Computed values

cubic Y2O3 in Ia-3, Al on Y's site, charge +2, spin 1, on the Y site with 6 O at a mean 2.28 Å, about C2 symmetry, nucleus: Y with 6 O at 2.21 to 2.37 Å, 2.32 Å from the atom with the most spin, mean of 2 alike / DD-PBE0 on HSE06 geometries (remark: the isotropic part lacks core polarization) / A_iso(⁸⁹Y): 2.97 MHz / ⁸⁹Y uniaxial hyperfine constant (A∥ − a_iso)/2: -0.06 MHz